Simulation summary

formula  symmetry  method  result
Mg<sub>3</sub>PbPd<sub>4</sub>  Im-3m, no. 229  DFT (r2SCAN)  energy width of the hyperbolic regime 0.00 eV; chroma C* 20; lightness in CIE L*a*b* colour space 83; a* 4; b* 20; smallest principal plasma frequency ħω_p 6.33 eV
CaMgIn6  Fm-3m  DFT (r2SCAN)  energy width of the hyperbolic regime 0.00 eV; chroma C* 2; lightness in CIE L*a*b* colour space 95; a* 1; b* 2; smallest principal plasma frequency ħω_p 7.62 eV
ScSn<sub>2</sub>  I4<sub>1</sub>/amd, no. 141  DFT (r2SCAN)  energy width of the hyperbolic regime 0.00 eV; chroma C* 3; lightness in CIE L*a*b* colour space 81; a* 2; b* 3; smallest principal plasma frequency ħω_p 2.91 eV
Cs2MoAs2  R-3  DFT (r2SCAN)  energy width of the hyperbolic regime 0.14 eV; chroma C* 13; lightness in CIE L*a*b* colour space 65; a* -4; b* -12; smallest principal plasma frequency ħω_p 0.67 eV
CaZnGa  Imm2  DFT (r2SCAN)  energy width of the hyperbolic regime 0.00 eV; chroma C* 5; lightness in CIE L*a*b* colour space 83; a* -3; b* 4; smallest principal plasma frequency ħω_p 3.67 eV
CdPtSr  Pnma, no. 62  DFT (r2SCAN)  energy width of the hyperbolic regime 0.00 eV; chroma C* 4; lightness in CIE L*a*b* colour space 75; a* 4; b* -1; smallest principal plasma frequency ħω_p 3.75 eV
Na2IrO3  C2/m  DFT (r2SCAN)  energy width of the hyperbolic regime 0.31 eV; chroma C* 12; lightness in CIE L*a*b* colour space 43; a* 0.00; b* -12; integrated solar absorptance A<sub>sol</sub> of an optically flat surface 79 %
tungsten aluminum boride MAB phase  -  DFT (r2SCAN)  energy width of the hyperbolic regime 0.08 eV; chroma C* 6; lightness in CIE L*a*b* colour space 69; a* 0.00; b* -6; integrated solar absorptance A<sub>sol</sub> of an optically flat surface 52 %